Computed values

epsilon-Bi2O3 (Pccn) ((001)-plane biaxial strain: -2.4%) was studied in PBEsol, where its mh* (harmonic average over directions) equals 0.710 mₑ, its energy relative to the unstrained structure equals 7.145 meV/atom and its direction-averaged in-plane stress σip (positive for tension) equals -2.497 GPa.
CrZn3 (I4/mmm) (no spin) was studied in LDA (remark: doubtful: it includes the strain energy of another functional's geometry), where its total energy with respect to the ferromagnetically initialized calculation equals 34.86 meV per Cr atom.
Nb6CuP2 (P-62m) (using the Zr6CuP2 cell parameters) was studied in PBEsol, where its N(E) within ~0.2 eV of EF equals 0.966 states/eV per atom.
Within HSE06, Na5AgAs2S8 (Pm) (ε_[010] = -1.5%, uniaxial) is found to have a calculated energy band gap of 2.9 eV.
Within BLYP, WMn2AlB4 (Pmmm) is found to have a N(E) within ~0.2 eV of EF of 0.412 states/eV per atom, a spin polarization near EF of 12.03 % and a largest atomic spin magnetic moment of 1.199 μ_B.
Within r2SCAN50, SrCaLa2CoTe2O12 (R3) is found to have a largest atomic spin magnetic moment of 2.816 μ_B.
Ra2SH2 (I4/mmm) was studied in LAK, where its mean atomic volume equals 26 Å³/atom.
Within PET-OMAD-S (machine-learned potential), orthorhombic BeSiN2 (Pna21) is found to have a formation energy of -1.4 eV/atom.
Within optB88-vdW+U+SOC, PbMn2F6 (P-31m) (in the ferromagnetic phase) is found to have a magnetic moment of 1.1 μ_B/atom.
Within HSE06, MgMnSe2 (P-4m2) is found to have a mh* (harmonic average over directions) of 0.414 mₑ and a largest atomic spin magnetic moment of 4.492 μ_B.
Si2H7NS (Cc) ((001)-plane biaxial strain: -0.75%) was studied in rVV10 (remark: doubtful: the cells may differ in a second way, such as a distortion that only some of them made, so their differences needn't come from the stated change), where its mh* (harmonic average over directions) equals 1.591 mₑ, its energy relative to the unstrained structure equals 0.702 meV/atom and its direction-averaged in-plane stress σip (positive for tension) equals -0.376 GPa.
Zr3V3Ir2 (Pmm2) was studied in HSE06, where its N(E) within ~0.2 eV of EF equals 0.728 states/eV per atom.
NbW2Ge2Si4 (Fmm2) (uniaxial [010] strain of -2.25%, laterally clamped) was studied in MS-PBEl, where its N(E) within ~0.2 eV of EF equals 0.277 states/eV per atom.
InGa3N3Sb (Cm) (-1.2% biaxial strain in the (001) plane) was studied in r²SCAN, where its N(E) within ~0.2 eV of EF equals 0.172 states/eV per atom and its direction-averaged in-plane stress σip (positive for tension) equals -1.042 GPa.
Within HSE12s, TiIr2Ga (I4/mmm) (uniaxial [001] strain of -3%, laterally clamped) is found to have a calculated energy band gap of 0.0 eV.
Lu2NiIrAl4 (Amm2) ((010) in-plane biaxial strain of +3%, no out-of-plane cell relaxation) was studied in r²SCAN, where its average nearest-neighbour interatomic distance equals 2.592 Å, its minimum first-shell coordination distance d_min of Ni equals 2.481 Å and its longest Ni bond length in the first coordination shell equals 3.057 Å.
Within HSE06, LaSc2ZnN (P4/mmm) is found to have a lowest zone-center optical phonon frequency (negative if imaginary) of 35.23 1/cm.
Nb3WO6 (R3) was studied in PET-OMAD-S (machine-learned potential), where its lowest zone-center optical phonon frequency (negative if imaginary) equals 174.1 1/cm.
Within r²SCAN, CdSnAs2 (Amm2) is found to have a mean atomic volume of 29 Å³/atom.
Sn3Ge7Si2 (Cm) ((010)-plane biaxial strain: -2%) was studied in LDA, where its N(E) within ~0.4 eV of EF equals 0.120 states/eV per atom.
YInAl2N4 (C2/m) was studied in PBEsol, where its electron effective mass m* equals 0.49 mₑ.
Within r²SCAN, AuAgSi4P4 (P2/c) is found to have a N(E) within ~0.4 eV of EF of 0.163 states/eV per atom.
GaGeSb (P-3m1) was studied in r²SCAN, where its mean atomic volume equals 27 Å³/atom.
La2Au6Zn (P-3m1) was studied in HSE06, where its N(E) within ~0.2 eV of EF equals 0.361 states/eV per atom.
Within PBEsol, Zn5S3Se2 (R3m) (ε_[0001] = -1.5%, uniaxial) is found to have a mean atomic volume of 20 Å³/atom.
Within EAM (force field), Ti2PtCuAl2 (P-6m2) (-2.4% uniaxial strain along [1-100]) is found to have a mean atomic volume of 16 Å³/atom.
Within PBEsol, Hf3Ta2WN6 (P3m1) is found to have a mean atomic volume of 11 Å³/atom.
Within SevenNet-l3i5 (machine-learned potential), CaZn (P4/mmm) is found to have a relative energy E_rel (reference: Cmcm structure) of 14.31 meV/atom.
Within rev-vdW-DF2, SnV2S5Te (P3m1) is found to have a mean atomic volume of 20 Å³/atom.
Within PBEsol, Ba2CdN2 (I4/mmm) (ε_[110] = -0.5%, uniaxial) (remark: doubtful) is found to have a mh* (harmonic average over directions) of 0.918 mₑ.
BaCoSeSO8 (Cm) (spins up-up-down) was studied in HSE06 (remark: doubtful), where its energy relative to the state initialized with parallel spins equals 5.408 meV per Co atom.
PdPtNi2Ge2 (P4mm) was studied in r²SCAN, where its mean atomic volume equals 14 Å³/atom.